Computed values

low-density non-crystalline InGaZnO4 (mass density 5.24 g/cm³), O atom (bonded to 3 In and 1 Zn; 2.81 Å from the defect) at an O vacancy holding one H (charge +1; as H on metal; the missing O was bonded to 2 In and 1 Zn; nearest metals In at 2.0 Å, In at 2.1 Å, Zn at 2.2 Å, Zn at 3.1 Å and Ga at 3.2 Å) by HSE06 on r²SCAN geometries (remark: such values missed their lab check; a learned potential made the glass) => NQCC C_Q for ¹⁷O 2.43 MHz
amorphous phase of In-Ga-Zn-O with 2:1:1 cation stoichiometry, In atom (bonded to 5 O; 3.81 Å from the defect) at an O vacancy (charge +2; the missing O was bonded to 3 In and 1 Zn; nearest metals In at 2.4 Å, Zn at 2.5 Å, In at 2.6 Å, In at 2.6 Å and In at 3.4 Å) by r2SCAN (remark: such values missed their lab check, which had only other elements; a learned potential made the glass) => ¹¹⁵In quadrupolar coupling constant C_Q -180 MHz, electric field gradient asymmetry parameter 0.86